Simulation summary

At the r2SCAN meta-GGA level, an O atom (bonded to 2 Ga and 1 Zn; 3.99 Å from the defect) at interstitial H (charge +1; as a hydroxyl; nearest metals Ga at 2.3 Å, Ga at 2.4 Å, Ga at 2.6 Å, Zn at 2.6 Å and Ga at 3.1 Å) in amorphous Ga-Zn oxide (Ga:Zn = 5:1) (remark: such values missed their lab check; a learned potential made the glass) shows a quadrupole coupling C_Q of ¹⁷O of 5.67 MHz and a field-gradient asymmetry η of 0.50.
At the LAK on r2SCAN geometries level, an O atom (bonded to 1 In, 1 Ga and 2 Zn; 3.09 Å from the defect) at an O vacancy (charge 0; the missing O was bonded to 3 In and 1 Zn; nearest metals In at 1.9 Å, Zn at 1.9 Å, In at 2.1 Å, In at 3.2 Å and Zn at 3.5 Å) in amorphous In-Ga-Zn-O (In:Ga:Zn = 3:2:1) (remark: such values missed their lab check; a learned potential made the glass; it may ionize in a larger cell) shows a quadrupole coupling C_Q of ¹⁷O of 2.21 MHz.
According to LAK on r2SCAN geometries, an O atom (bonded to 2 Ga and 1 Zn; 3.49 Å from the defect) at interstitial H (charge -1; as a hydroxyl; nearest metals Ga at 2.5 Å, Zn at 2.5 Å, Zn at 2.5 Å, Ga at 3.0 Å and Ga at 3.0 Å) in amorphous Ga-Zn oxide (Ga:Zn = 2:1) (remark: such values missed their lab check; a learned potential made the glass; metals trap two of the electrons; includes a lasting rearrangement of the glass) has a quadrupole coupling C_Q of ¹⁷O of 3.13 MHz.
According to HSE06 on r2SCAN geometries, an O atom (bonded to 2 In and 1 Ga; to 2 In and 2 Ga without the defect; 3.59 Å from the defect) at interstitial H (charge +1; as a hydroxyl; nearest metals Ga at 2.4 Å, In at 2.8 Å, Ga at 2.8 Å, In at 3.0 Å and Ga at 3.1 Å) in amorphous indium gallium oxide with an atomic In:Ga ratio of 1:2 (remark: such values missed their lab check; a learned potential made the glass) has a quadrupole coupling C_Q of ¹⁷O of 5.23 MHz.
According to r2SCAN meta-GGA, an O atom (of a hydroxyl; neighbours Zn at 1.96 Å (which has 4 O), In at 2.18 Å (6 O); H at 0.979 Å; 0.98 Å from the defect) at interstitial H (charge +1; as a hydroxyl; nearest metals Zn at 2.4 Å, Zn at 2.5 Å, In at 2.6 Å, Zn at 2.6 Å and Zn at 3.0 Å) in amorphous In-Zn oxide (In:Zn = 2:1) (remark: such values missed their lab check; a learned potential made the glass) has a quadrupole coupling C_Q of ¹⁷O of -5.59 MHz and a field-gradient asymmetry η of 0.66.
According to HSE06 on r2SCAN geometries, an O atom (bonded to 2 In and 2 Ga; 2.79 Å from the defect) at an O vacancy with one H 3.2 Å away (charge -1; as H on metal; the missing O was bonded to 1 In and 2 Ga; the metals nearest to the vacant site are In at 1.7 Å, Ga at 1.7 Å, Ga at 2.2 Å, Ga at 2.6 Å and Ga at 3.5 Å) in amorphous In-Ga oxide (In:Ga = 1:1) (remark: such values missed their lab check; a learned potential made the glass; metals trap two of the electrons, and in HSE06 such forms are almost never as stable as charge +1; includes a lasting rearrangement of the glass) has a quadrupole coupling C_Q of ¹⁷O of -2.78 MHz.
At the r2SCAN meta-GGA level, an O atom (bonded to 3 Ga; 2.67 Å from the defect) at interstitial H (charge -1; as a hydroxyl; nearest metals Zn at 2.4 Å, Ga at 2.4 Å, Ga at 2.4 Å, Ga at 2.5 Å and Ga at 2.7 Å) in amorphous In-Ga-Zn-O (In:Ga:Zn = 1:4:1) (remark: such values missed their lab check; a learned potential made the glass; metals trap two of the electrons, and in HSE06 such forms are almost never as stable as charge +1; includes a lasting rearrangement of the glass) shows a quadrupole coupling C_Q of ¹⁷O of 4.72 MHz and a field-gradient asymmetry η of 0.58.
According to r2SCAN meta-GGA, an O atom (bonded to 3 In at 2.07 to 2.20 Å) in amorphous indium gallium oxide with an atomic In:Ga ratio of 2:1 (no defects, quench #4) (remark: such values missed their lab check; a learned potential made the glass) has a quadrupole coupling C_Q of ¹⁷O of 2.62 MHz and a field-gradient asymmetry η of 0.15.
According to r2SCAN meta-GGA, an O atom (bonded to 2 In and 1 Ga at 1.86 to 2.16 Å) in amorphous In-Ga-Zn-O (In:Ga:Zn = 2:3:1) (no defects, quench #6) (remark: such values missed their lab check; a learned potential made the glass) has a quadrupole coupling C_Q of ¹⁷O of 3.25 MHz and a field-gradient asymmetry η of 0.33.
At the r2SCAN meta-GGA level, an O atom (bonded to 3 Ga at 1.86 to 2.09 Å) in amorphous indium gallium oxide with an atomic In:Ga ratio of 1:5 (no defects, quench #4) (remark: such values missed their lab check; a learned potential made the glass) shows a quadrupole coupling C_Q of ¹⁷O of 7.03 MHz and a field-gradient asymmetry η of 0.18.
At the r2SCAN meta-GGA level, an O atom (neighbours Ga at 1.83 Å (which has 4 O), Zn at 1.88 Å (4 O), Zn at 1.92 Å (4 O); 3.75 Å from the defect) at an O vacancy (charge +2; the missing O was bonded to 1 Ga and 2 Zn; nearest metals Zn at 2.4 Å, Ga at 2.4 Å, Zn at 3.0 Å, Zn at 3.2 Å and Zn at 3.5 Å) in amorphous gallium zinc oxide with an atomic Ga:Zn ratio of 1:2 (remark: such values missed their lab check; a learned potential made the glass) shows a quadrupole coupling C_Q of ¹⁷O of 4.91 MHz and a field-gradient asymmetry η of 0.62.
According to HSE06 on r2SCAN geometries, an O atom (bonded to 3 Zn at 1.89 to 1.91 Å) in amorphous gallium zinc oxide with an atomic Ga:Zn ratio of 1:5 (no defects, quench #3) (remark: such values missed their lab check; a learned potential made the glass) has a quadrupole coupling C_Q of ¹⁷O of 4.92 MHz.
At the LAK on r2SCAN geometries level, an O atom (of a hydroxyl; neighbours Ga at 1.88 Å (which has 4 O), Ga at 1.96 Å (5 O); H at 0.982 Å; 0.98 Å from the defect) at interstitial H (charge +1; as a hydroxyl; nearest metals Ga at 2.5 Å, Ga at 2.5 Å, Ga at 2.7 Å, Ga at 2.9 Å and Ga at 3.1 Å) in Ga2O3 with an amorphous structure (remark: such values missed their lab check; a learned potential made the glass) shows a quadrupole coupling C_Q of ¹⁷O of 8.03 MHz and a field-gradient asymmetry η of 0.43.
According to r2SCAN meta-GGA, an O atom (bonded to 3 Ga and 1 Zn at 1.92 to 2.10 Å) in amorphous gallium zinc oxide with an atomic Ga:Zn ratio of 1:1 (no defects, quench #3) (remark: such values missed their lab check; a learned potential made the glass) has a quadrupole coupling C_Q of ¹⁷O of -3.04 MHz and a field-gradient asymmetry η of 0.54.
At the r2SCAN meta-GGA level, an O atom (neighbours Zn at 2.00 Å (which has 4 O), In at 2.12 Å (5 O), In at 2.17 Å (5 O), In at 2.42 Å (6 O); 2.68 Å from the defect) at an O vacancy (charge +2; the missing O was bonded to 2 In and 2 Zn; nearest metals Zn at 2.2 Å, Zn at 2.7 Å, In at 2.8 Å, In at 3.0 Å and Zn at 3.1 Å) in amorphous indium zinc oxide with an atomic In:Zn ratio of 1:2 (remark: such values missed their lab check; a learned potential made the glass; the sign means little, as η is near 1) shows a quadrupole coupling C_Q of ¹⁷O of 2.67 MHz and a field-gradient asymmetry η of 0.97.
At the LAK on r2SCAN geometries level, an O atom (bonded to 3 In and 1 Zn; 2.99 Å from the defect) at interstitial H (charge -1; as H on metal; nearest metals Zn at 1.7 Å, Zn at 1.8 Å, Zn at 2.8 Å, Zn at 3.0 Å and In at 3.0 Å) in amorphous In-Ga-Zn oxide (In:Ga:Zn = 1:1:2) (remark: such values missed their lab check; a learned potential made the glass; usually not the lowest form at this charge) shows a quadrupole coupling C_Q of ¹⁷O of 1.90 MHz.